Calculated properties

zincblende zinc selenide, interstitial phosphorus by r²SCAN with HSE06 band edges (remark: a lower state may be missing; a charge may not be stable; the host's gap may be too narrow) → double donor level (+2/+1) above Ev 0.26 eV, double donor level (+2/+1) below Ec 2.16 eV
the gas-phase reaction SnEt → Sn + Et by ωB97M-V//PBE0-D3(BJ) (remark: spin-orbit coupling is treated only roughly) → bond dissociation enthalpy at 298 K 174.2 kJ mol⁻¹, reaction free energy at 298 K and 1 bar 140 kJ mol⁻¹, reaction free energy at 500 K and 1 bar 117 kJ mol⁻¹, reaction free energy at 700 K and 1 bar 93 kJ mol⁻¹